Simulation summary

Formula & Space group & Theory & Remark & AlN–GaN mixing energy (Fm-3m endmembers as reference) [meV per atom] \\
\hline
ordered Al0.5Ga0.5N & P4/mmm & PBE & doubtful: it includes the strain energy of another functional's geometry & 38.57 \\